First-principles data

When an O atom (neighbours Ga at 1.82 Å (which has 3 O), Ga at 1.89 Å (4 O), In at 2.22 Å (5 O); 2.98 Å from the defect) at an O vacancy (charge +2; the missing O was bonded to 1 Ga and 2 Zn; nearest metals Ga at 2.5 Å, Zn at 2.8 Å, Zn at 2.9 Å, In at 3.0 Å and Ga at 3.7 Å) in a-InGaZnO4 (low density, 4.75 g/cc) is calculated with r2SCAN (remark: not checked against measurements; a learned potential made the glass; without the cell's charged background, about 0.2 eV higher per unit of positive charge; with the core hole its sign may differ), the initial-state O 1s binding-energy shift (relative to its element's mean in the defect-free film) is 1.06 eV and the initial-state O 1s binding-energy shift (relative to the same atom without the defect) is 0.93 eV.